Q: What does HISS give for the (100) face of Ag2Pt (#10) (slab thickness = 6.9 Å)?
A: The computed band-gap energy is 0.00 eV.

Task: estimate the BEEF-vdW result for the (110) face of ordered CoGe0.2Si0.8 (#83) (slab thickness = 18.1 Å) (remark: doubtful: it includes the strain energy of another functional's geometry).
Answer: γ_surf 1.02 J/m²

Q: What does PBEsol give for neutral Zr(Zn) in Zn2PdZr2 (#127) (30-atom host supercell)?
A: The density of states N(E) averaged over approximately EF ± 0.4 eV is 0.719 states/eV per atom.

Q: What does HSE06+D3(BJ) give for a 2D sheet of VSb3Se8 (#166) (thickness 1 layer)?
A: The net magnetization is 0.17 μB/atom.

Q: What does r2SCAN+rVV10 give for neutral Ir(Y) in NiIrScY (#216) (32-atom host supercell)?
A: The density of states N(E) averaged over approximately EF ± 0.4 eV is 0.611 states/eV per atom.

Task: estimate the EV93 result for the (001) face of RbO3 (rubidium ozonide) (#14) (slab thickness = 11.2 Å).
Answer: EA 2.93 eV

Task: estimate the PBEsol result for Ni6PdPt5 (#71).
Answer: computed band-gap energy 0.00 eV

Q: What does PBEsol give for a neutral O interstitial in EuC2 (I4/mmm) (24-atom cell, C-rich)?
A: The formation energy E_f is -1.82 eV.

Task: estimate the r2SCAN+SOC result for P(C) (site 2 of 2) in W4C3 (#139) (sublattice concentration 1/15).
Answer: density of states N(E) averaged over approximately EF ± 0.4 eV 0.411 states/eV per atom

Task: estimate the HSE06 result for SnZnS2 (P63mc).
Answer: computed maximum bandgap in the neighbourhood of the Fermi energy 0.981 eV and computed HOMO-LUMO gap 0.981 eV

Q: What does PBEsol give for Cu2Au3 (#139) (remark: doubtful)?
A: The density of states N(E) averaged over approximately EF ± 0.4 eV is 0.265 states/eV per atom.

Task: estimate the r2SCAN result for the (100) face of Cu8BaP4 (#2) (slab thickness = 5.0 Å).
Answer: mean nearest-neighbour distance 2.375 Å, separation of the film's two opposite outermost atomic planes 4.520 Å and minimum atomic pair distance r_min 2.251 Å